DFT results

[AM05] (10-10)-oriented Ti₃Pd₃Ge₂Si surface in P-62m, 11.3 Å thick film (remark: doubtful: it includes the strain energy of another functional's geometry): surface energy γ = 2.25 J/m²
[HSE06 hybrid DFT] U-Ni-Zn compound UNi₄Zn in F-43m, uranium-site lutetium, 1 of 4 replaced: substitution energy E_sub = -1.11 eV
[r2SCAN meta-GGA] cobalt hafnium silicide (Co₂HfSi₂) in I4/mmm, silicon-site aluminum, 1 of 10 replaced: DOS within ~0.4 eV of EF = 0.471 states/eV per atom
[DFT-LDA] Cs2AgNbS4 in Fddd, (010) surface, 10.6 Å film: E_vac − E_VBM = 4.74 eV
[AM05] Mg-Zn-Al compound Mg₃ZnAl₃ in P6₃/m, (10-11) surface, 7.7 Å thick film (remark: doubtful: it includes the strain energy of another functional's geometry): surface energy γ = 1.08 J/m²
[DFT (PBEsol)] gallium aluminum arsenide (GaAl₄As₅) in I-4m2 (remark: doubtful): electron effective mass m* = 0.32 m₀
[HSE06 hybrid DFT] Mg2Zn6SeS3Te4 in Fmm2: enthalpy of mixing ΔH_mix from the Pmm2 end members MgZn₃Se₂Te₂ and MgZn₃S₂Te₂ = 4.928 meV/atom
[HSE06 hybrid DFT] rubidium palladium platinum oxide (Rb₂PdPtO₄) in Amm2, (0 1 0) surface, 7.3 Å thick film: calculated Eg = 0.00 eV
[DFT (PBEsol)] Sc₄GaTe₂Se in P2/m, neutral tellurium self-interstitial, 32-atom supercell, elemental reference states (remark: doubtful: a label or description may not fit the structure that was computed): E_f = 1.76 eV
[TM] In₈PAs₆Sb in Fmm2, indium-site germanium (next to 2 As, 1 P and 1 Sb), 1 of 16 replaced (remark: doubtful: it includes the strain energy of another functional's geometry): substitution energy E_sub = 0.91 eV
[r2SCAN meta-GGA] rubidium platinum selenide (RbPt₂Se₃) in R-3m, selenium-site bromine, 1 of 12 replaced: lattice parameter a = 7.492 Å, c-axis lattice parameter = 20.27 Å, average distance from the impurity site to the 3 nearest atoms = 2.723 Å, per-atom volume change ΔV/V0 = 0.222 %
[BEEF-vdW] TaNbGe in Pnma: calculated Eg = 0.00 eV
[HSE06 hybrid DFT] D019 WIr₃, tungsten-site silver, 1 of 6 replaced: DOS within ~0.4 eV of EF = 0.352 states/eV per atom
[BEEF-vdW] (0 0 1)-oriented AgBS₂ surface in C2/c, 6.9 Å thick film: E_vac − E_VBM = 6.40 eV
[LAK] SnSb₂Te₄ in R-3m, antimony-site niobium, 1 of 8 replaced: total spin moment ms of the cell = 2 Bohr magnetons, largest atomic spin magnetic moment = 1.583 Bohr magnetons
[PET-MAD-S 1.6 (machine-learned potential)] Hf₂Ta₂TeS₃Se₄ in Cm (remark: doubtful: it includes the strain energy of another functional's geometry): enthalpy of mixing ΔH_mix from the P2/m end members HfTaS₂Se₂ and HfTaTe₂Se₂ = 2.042 meV/atom
[DFT (PBEsol)] RbInBr2 in C2/c: E_form = -1.27 eV per atom
[PET-OMat-S (machine-learned potential)] scheelite-type neodymium(III) arsenate: volume per atom = 13.1 Å³ per atom
[AM05] Heusler MnCo₂Ge, germanium-site palladium, 1 of 8 replaced (remark: doubtful: it includes the strain energy of another functional's geometry): substitution energy E_sub = 1.64 eV
[r²SCAN+SOC] titanium germanide (Ti₅Ge) in Cmmm, (0 1 0) surface, 6.4 Å thick film: surface energy γ = 2.15 J/m²
[HSE06 hybrid DFT] Mn-Fe-Ni compound MnFe₃Ni in I4mm, (1 1 0) surface, 3.9 Å thick film: DOS within ~0.2 eV of EF = 0.372 states/eV per atom, spin polarisation in the vicinity of the Fermi level = -46.53 %, largest atomic spin magnetic moment = 3.661 Bohr magnetons
[DFT (PBEsol)] Ti2Cr2GaS8 in Imm2, neutral Ga-on-Cr antisite, 26-atom cell: DOS within ~0.4 eV of EF = 0.321 states/eV per atom, spin polarisation in the vicinity of the Fermi level = -48.09 %, total spin moment ms of the cell = 7.184 Bohr magnetons, largest atomic spin magnetic moment = 2.399 Bohr magnetons
[rVV10] ZrTe in P4/nmm, sheet, 2 layers: E_vac − EF = 3.80 eV
[r²SCAN+SOC] zirconium tantalum carbide (ZrTaC) in C2/m, (1 1 0) surface, 9.1 Å thick film: DOS within ~0.2 eV of EF = 0.656 states/eV per atom
[TASK] HfGeSe₄ in I4₁/a: DOS within ~0.4 eV of EF = 0.172 states/eV per atom
[r2SCAN meta-GGA] Ti₆TeSe in Pm-3: DOS within ~0.4 eV of EF = 1.250 states/eV per atom, enthalpy of mixing ΔH_mix from the Pm-3n end members Ti₃Te and Ti₃Se = 15.28 meV/atom
[r²SCAN-L] Cu3Al2 in R-3m, (10-11) surface, 9.3 Å film: E_vac − EF = 4.34 eV
[r2SCAN meta-GGA] gallium vanadate (GaVO₄) in Pnc2, gallium-site silicon, 25% Si substitution: lattice parameter a = 4.716 Å, b-axis lattice constant = 4.389 Å, c-axis lattice parameter = 5.475 Å, average distance from the impurity site to the 6 nearest atoms = 1.812 Å, per-atom volume change ΔV/V0 = -3.213 %
[SevenNet-l3i5 (machine-learned potential)] cesium hexafluorostannate (Cs₂SnF₆) in P-3m1: volume per atom = 20.6 Å³ per atom
[HSE06 hybrid DFT] Ta-W-Mo compound TaW₅Mo in Fmm2, (1 0 0) surface, 7.9 Å thick film: E_vac − EF = 4.15 eV
[DFT-LDA] (11-20)-oriented Cd₂Zn₃STe₄ surface in R3m, 4.3 Å thick film (remark: doubtful: it includes the strain energy of another functional's geometry): surface energy γ = 0.25 J/m²
[evGW0@PBEsol] Al₂TeSe₄ in I4/m: calculated maximum gap around the Fermi energy = 2.414 eV, calculated HOMO-LUMO gap = 2.414 eV